According to r2SCAN on HSE06 geometries, an interstitial Rh atom (Rh_i) in monoclinic hafnium oxide (charge 0, spin 1/2, about C1 symmetry, nucleus: Hf with 7 O at 2.04 to 2.35 Å, 2.9 Å from the atom with the most spin) (remark: this charge is never the stable one) has a net spin on the atom (in its Voronoi cell) of -0.008 electrons.
At the PBEsol on HSE06 geometries level, Be on C's site in 4H-SiC in P63mc (4H polytype, charge +1, spin 3/2, on the quasi-cubic site of C, about C3v symmetry, nucleus: Si with 3 C at 1.87 Å and 1 Be at 2.10 Å, 2.1 Å from the atom with the most spin, mean of 3 alike) (remark: this charge is never the stable one) shows a net spin on the atom (in its Voronoi cell) of 0.201 electrons.